1. As1 Bi1 P1 Sn4 (P2₁/m): MACE-MPA-0 (machine-learned potential) (remark: doubtful: it relaxed to a cell whose proportions differ from the given one's by over 8%) formation energy 0.01 eV/atom
2. Al2 Co1 (P4/mmm), Pb-on-Al substitution (PbAl), sublattice concentration 1/16: PBEsol density of states within about 0.4 eV of the Fermi level 0.491 states/eV per atom
3. Cl2 P1 Rh1, Si-on-P substitution (SiP) in a sheet, sublattice concentration 1/9: MS1 net spin moment of the cell 1 μB, largest spin moment on one atom 0.201 μB
4. AlB2-type titanium diboride, Pb-on-Ti substitution (PbTi), 25% Pb doping: AM05 density of states within about 0.4 eV of the Fermi level 0.304 states/eV per atom